Calculated properties

We ran DFT (PBEsol) on ordered Ga0.25Al0.75Sb0.75As0.25 (space group #6) and found that its B_0 is 56 GPa.
When ZnPd2In (space group #225) is calculated with BEEF-vdW, the enthalpy of formation is -0.49 eV per atom.
When PbGe4 (space group R3m) is calculated with DFT (PBEsol), the enthalpy of formation is 0.17 eV per atom.
When CsAuCdTe2 (space group #67) is calculated with DFT (PBEsol), the mean high-frequency relative permittivity is 6.759 and the long-wavelength index of refraction (isotropic average) is 2.600.